First-principles data

ωB97M-V/SMD//B3LYP-D4 predicts that the second transition state in the aqueous cleavage of the Si-N bond of Si(OH)3-NH2 (a cluster model of silicon nitride) by water (helped by acetic acid) (3 further explicit waters, etchant at 1 mol/L, associative path; at this point: Si-N breaks) has a WBI of the Si–N bond to the leaving group of 0.18, a q$_{IAO}$(central Si) of 1.90 e and a q$_{IAO}$(leaving N) of -0.81 e.

RPBE//rev-vdW-DF2 predicts that the formation of SiI$_2$OCH(CH$_3$)$_2$* and an adsorbed iodine atom from SiI$_3$OCH(CH$_3$)$_2$* on silicon-terminated C49-type TiSi$_2$(021) (Miller indices for a < c < b) (remark: not checked against measurements) has an energy change of the surface reaction, each species adsorbed on its own of -1.08 eV.